RPBE + transition-state theory with a kT/h prefactor gives Si dangling bond with mixed Ge/O/Si backbonding near the interface of a HfO2/SiO2 stack on Si0.5Ge0.5(001) pseudomorphic to Si (0.4 Å into the Si0.5Ge0.5 from interface 4, the lower (001) face of Si0.5Ge0.5 against SiO2, total charge 0, reaction: Si• + H2 → Si-H + H) (remark: one path at one site in one model; the released atom ends up bonded, not free; the same calculation in HSE06 missed its lab check) a log10 of the zero-point-corrected forward rate per second (at 125 °C) of 1.7 and a log10 of the zero-point-corrected forward rate per second (at 400 °C) of 6.5.
rev-vdW-DF2 predicts that SiClOH surface species on a Mo5Si3(110) slab with silicon termination has a shortest bond from adsorbate Si to surface Mo of 2.51 Å, a O-H bond length within the adsorbate of 0.97 Å, a O-Si bond length within the adsorbate of 1.66 Å and a Si-Cl bond length within the adsorbate of 2.11 Å.
r²SCAN with half a core hole predicts that an O atom (neighbours Zn at 1.98 Å (which has 4 O), Zn at 2.00 Å (4 O), Zn at 2.06 Å (4 O), In at 2.17 Å (5 O); 2.73 Å from the defect) at an O vacancy (charge 0; the missing O was bonded to 3 In; nearest metals In at 1.8 Å, In at 1.9 Å, In at 2.7 Å, Zn at 3.0 Å and Zn at 3.3 Å) in indium zinc oxide (amorphous, 1 In per 1 Zn) (broadened by 1 eV, energy scale aligned to the experimental peak of ZnO) (remark: such values missed their lab check; a learned potential made the glass) has an onset of the O K-edge absorption (where the cross-section reaches 0.25 Mb) of 531.55 eV, a centroid of the O K-edge absorption (over 528 to 548 eV) of 538.66 eV, a peak energy of the O K-edge absorption (1st of 4 peaks) of 536.0 eV, a peak energy of the O K-edge absorption (2nd of 4 peaks) of 538.9 eV, a peak energy of the O K-edge absorption (3rd of 4 peaks) of 542.6 eV and a peak energy of the O K-edge absorption (4th of 4 peaks) of 546.5 eV.
GGA-PBEsol gives cation-codoped polar orthorhombic Hf0.5Zr0.5O2 containing Ca (6.25% of cation sites) and W (6.25% of cation sites) (stress-free boundary conditions, one quasirandom Hf14Zr14Ca2W2O64 simulation cell, whole-cell polarization switching that swaps polar and spacer layers) (remark: not checked against measurements) a switching barrier of 38.5 meV per formula unit, an energy of the reversed state relative to the start, with the dopants left in place of -4.2 meV per formula unit and a spontaneous polarization (half the charge switched along c) of 53.8 μC/cm².
GGA-PBEsol gives tetragonal (P42/nmc) Hf0.5Zr0.5O2 with La on 6.25% of the cation sites, Ti on 3.12% of the cation sites and compensating vacancies on 1.56% of the O sites (stress-free, one quasi-random Zr15Hf14La2TiO63 cell) (remark: the same calculation in r2SCAN+rVV10 missed its lab check; the tetragonal cell is distorted, and is tetragonal only on average) a mean static permittivity (at fixed strain) of 43.7, a lowest principal static permittivity (at fixed strain) of 22.8, a middle principal static permittivity (at fixed strain) of 48.7 and a highest principal static permittivity (at fixed strain) of 59.5.
HSE06 on r²SCAN+rVV10 geometries gives an α-PbO2-type TiO2 supercell of 8 formula units with 2 Ti replaced by Y and another 1 by Mo (lowest in energy of the arrangements tried, cell shape and volume relaxed) (remark: the same calculation in r2SCAN+rVV10 missed its lab check; the α-PbO2-type cell is partly reconstructed; these methods wrongly put other TiO2 phases below rutile; the α-PbO2-type cell's phonons weren't tested) an energy relative to the rutile phase of -136.0 meV per formula unit.
ωB97M-V/SMD//B3LYP-D4 gives the aqueous cleavage of the Si-O bond of Si(CH3)3-OSiH3 (a cluster model of a low-k organosilicate) by H2F3⁻ (3 further explicit waters, etchant at 1 mol/L, direct path with no adduct) (remark: this method missed its lab check; the change with temperature is unreliable) a Gibbs energy barrier at 80 °C (largest rise from the reactants or any minimum reached first) of 85.2 kJ/mol and a log10 of the Eyring rate per bond in s⁻¹ (80 °C, 1 mol/L of etchant) of 0.3.
r²SCAN ΔSCF on r²SCAN+rVV10 geometries predicts that a surface Mo atom (bonded to 2 O and 10 Mo, and to Mo of the adsorbate; 1.1 Å below the adsorbate-free surface's top heavy atom) beside reacted Mo(C6H6)2 (split into C6H6Mo (on Mo and O) and C6H6 (with no bond to the surface)) on Mo(110), with half a layer of O in threefold hollows (2×1) (coverage 0.89 per nm²) (remark: its lab check passed, but had no case like this; other products may be lower) has a core-level Mo 3d5/2 binding energy (from the Fermi level, calibrated to one measured line) of 228.11 eV, a core-level Mo 3d5/2 binding-energy shift (relative to the substrate's own line) of 0.22 eV, an initial-state part of the Mo 3d5/2 shift (relative to the substrate's own line) of 0.14 eV and a final-state (screening) part of the Mo 3d5/2 shift (relative to the substrate's own line) of 0.08 eV.